First-principles data

tetragonal Ba2SnO4 (001)/tetragonal BaTiO3 (110), lattice match 3 by r²SCAN+rVV10 => W_sep 0.531 J/m², shortest interfacial contact distance 2.68 Å, interface dipole potential -1.02 eV
hexagonal Ti2InN (0001) deposited on orthorhombic SrCaSn (100) by r²SCAN+rVV10 with HSE06 band edges (remark: this method failed a lab check: a barrier's change between two metals on one substrate) => Φ_Bn 0.455 eV, Φ_Bp 0.164 eV
NiGe contact on CdSe (0001) by r2SCAN => interfacial energy 1.17 J/m²
P63/mmc Ti2AlN(0001) on P4/nmm AgLaOS(001) by r²SCAN+rVV10 with HSE06 band edges (remark: this method failed a lab check: a barrier's change between two metals on one substrate) => Φ_Bn 0.790 eV, Φ_Bp 1.60 eV
interface between Sb (0001) and Sc2O3 (110) by r²SCAN+rVV10 (remark: this method failed a lab check: a work of adhesion's change between two substrates) => W_sep 0.480 J/m², W_ad (capped at 2γ_metal) 0.479 J/m², wetting angle θ 53.5 °
I4/m Nb4N5(001) on Fm-3m GeTe(100) by r²SCAN+rVV10 with HSE06 band edges (remark: this method failed a lab check: a barrier's change between two metals on one substrate) => Φ_Bn -0.0162 eV, Φ_Bp 0.298 eV
cubic SrTl (100)/cotunnite-type BaH2 (100) by r²SCAN+rVV10 (remark: this method failed a lab check: work of separation) => W_sep 0.954 J/m²
tetragonal TeO2 (110)/rhombohedral RbHoO2 (10-14) by r²SCAN+rVV10 => W_sep 0.953 J/m², shortest interfacial contact distance 1.94 Å, interface dipole potential 0.992 eV
tetragonal La2O2Te (103)/cubic RbH (110) by r²SCAN+rVV10 => W_sep 0.606 J/m², shortest interfacial contact distance 2.42 Å, interface dipole potential 1.86 eV
PtSe2/antimonene vdW heterojunction by r²SCAN+rVV10 with HSE06 band edges => conduction band lineup (top layer measured from the bottom layer) -0.580 eV
Cu3Au-type HfIr3 (110) deposited on double perovskite Ca3WO6 (010) by r²SCAN+rVV10 with HSE06 band edges (remark: this method failed a lab check: a barrier's change between two metals on one substrate) => Φ_Bn 1.01 eV, Φ_Bp 3.61 eV
Pm-3m SrTiO3(100) on P-43m Cu3VSe4(100) by r²SCAN+rVV10 with HSE06 band edges => valence band lineup (film measured from the substrate) -0.529 eV, conduction band lineup (film measured from the substrate) 1.11 eV
tetragonal Pt3Ge (101)/hexagonal Nb4AlC3 (0001) by r²SCAN+rVV10 => W_sep 4.82 J/m², shortest interfacial contact distance 2.75 Å, contact potential difference (CPD) 0.847 eV
interface between W (110) and Mo2C (101) by r²SCAN+rVV10 => W_sep 4.85 J/m², W_ad (capped at 2γ_metal) 4.85 J/m², wetting angle θ 76.2 °, interfacial spacing d 1.58 Å
CrB-type VB (space group Cmcm, no. 63), partner: MgO(001), face: (0 1 0) by r²SCAN+rVV10 => work of adhesion W_ad on MgO(001) (r2SCAN+rVV10) 2.86 J/m², ratio of work of adhesion to work of cohesion for the interface with MgO(001) (DFT, r2SCAN+rVV10) 0.33, interface energy γ_int on MgO(001) from r²SCAN+rVV10 2.80 J/m²
cubic antiperovskite Na3OCl (110)/orthorhombic GeSe (100), lattice match 2 by r²SCAN+rVV10 with HSE06 band edges => valence band lineup (film measured from the substrate) 0.109 eV, conduction band lineup (film measured from the substrate) 2.44 eV
antifluorite Na2O (110)/tetragonal CuInS2 (110) by r²SCAN+rVV10 => W_sep 1.39 J/m², shortest interfacial contact distance 2.05 Å, interface dipole potential -2.81 eV
L12 Ni3Si (110)/trigonal La2O3 (0001) by r²SCAN+rVV10 => shortest interfacial contact distance 1.92 Å, interface dipole potential 1.52 eV
monoclinic Pt6Si5 (001)/rhombohedral B6As (0001), lattice match 2 by r²SCAN+rVV10 => shortest interfacial contact distance 1.98 Å, interface dipole potential 0.121 eV
amorphous Pr0.5Zr0.5O1.07N0.46 on 4H-SiC by r2SCAN (remark: a learned potential made the glass) => gate dielectric density 5.71 g/cc, optical dielectric constant of the insulator 4.99
tetragonal W2B (001)/cubic PtSn2 (111) by r²SCAN+rVV10 => W_sep 2.60 J/m², shortest interfacial contact distance 2.67 Å, contact potential difference (CPD) 0.864 eV
body-centered cubic Mo (110)/1T-PtTe2 (0001) by r²SCAN+rVV10 => W_sep 2.07 J/m², shortest interfacial contact distance 2.66 Å, contact potential difference (CPD) 0.205 eV
Pb0.5Ba0.5SnO3/SrTi0.25Zr0.75O3 (substrate: BaTiO3(001)) by a dielectric-dependent hybrid + spin-orbit coupling => valence band lineup (first layer measured from the second layer) 0.548 eV, theoretical bandgap of the first layer 3.15 eV, theoretical bandgap of the second layer 4.86 eV
Cd on AlP(001) by r2SCAN => interfacial energy 0.884 J/m²